Computed values

| Formula | Symmetry | Functional | Result |
|---|---|---|---|
| monoclinic Li₂V₁₈O₃₉ | No. 12 | r2SCAN+U | electrons per atom (filled shells, V 3d) 2.9; band centre from the Fermi level (filled shells, V 3d) -4.35 eV; electrons per atom (filled shells, O 2p) 4.8; band centre from the Fermi level (filled shells, O 2p) -4.47 eV |
| tetragonal SrPtCuGe₂ | No. 119 | r2SCAN | mean Bader charge (Sr) 1.40 e; mean Bader charge (Pt) -1.03 e; mean Bader charge (Cu) -0.03 e; mean Bader charge (Ge) -0.17 e |
| Sc3ZrSn2N2 | P3m1 | r2SCAN | formation energy -1.37 eV per atom |
| rhombohedral Sr₂Ni₂Si | No. 166 | r2SCAN+rVV10 | permittivity at 633 nm (ε1) -2.7; permittivity at 633 nm (ε2) 7.2 |